Simulation summary

When PbTe [R-3m, #166] (temperature: 600, bands: hse06, doping: 20) is calculated with Boltzmann transport with scattering in proportion to the density of states (r2SCAN's bands fitted to HSE06's, with spin-orbit coupling), the Seebeck coefficient α with DOS-proportional scattering at an n-type carrier density of 10²⁰ cm⁻³ and 600 K is 5 uV/K and the S (p = 10²⁰ cm⁻³, T = 600 K, τ⁻¹ ∝ DOS) is -57 uV/K.